Calculated properties

| formula | space group | system | functional | remark | result |
|---|---|---|---|---|---|
| tetragonal NiAgSrAs₂ | I-4m2 | - | DFT-PBE | - | density of states within about 0.2 eV of the Fermi energy 0.367 states/eV per atom |
| cubic NaKSe | F-43m | - | DFT-PBE | - | calculated minimum direct energy gap 2.093 eV |
| Cd4S3Te | Amm2 | +1% biaxial strain in the (010) plane | DFT-PBE | - | strain energy 1.068 meV atom⁻¹; ⟨σ∥⟩ (tension positive) 0.748 GPa |
| Cu3Pt | Pm-3m | - | PET-OMAD-S (machine-learned potential) | - | VRH shear modulus G 59.74 GPa; polycrystalline Young's modulus (Hill) 161.8 GPa; single-crystal elastic constant C11 226.7 GPa; single-crystal elastic constant C12 163.5 GPa; single-crystal elastic constant C44 91.40 GPa; ν_VRH 0.354 |
| trigonal Al₅Ag₂Co | P-3m1 | - | PET-OMat-S (machine-learned potential) | - | single-crystal elastic constant C44 22.47 GPa; ν_VRH 0.362; speed of sound (longitudinal, polycrystalline) 4.837 km/s; transverse sound velocity vt of the polycrystalline aggregate 2.251 km/s; θD from elastic constants 301.9 K |
| trigonal Li₂SbOF₅ | P3₁ | under biaxial strain of +0.8% in the (0001) plane | MACE-MPA-0 (machine-learned potential) | - | cell volume per atom 12.0 A^3/atom |
| tetragonal Zr₂LaKO₆ | P4/mmm | cell parameters taken from KLaTi₂O₆ | DFT-PBEsol | without LO-TO splitting | highest optical phonon frequency at Γ 1024 cm⁻¹ |
| orthorhombic ZnCu₅O₆ | Amm2 | - | RPBE+D3 | - | density of states within about 0.4 eV of the Fermi energy 0.535 states/eV per atom |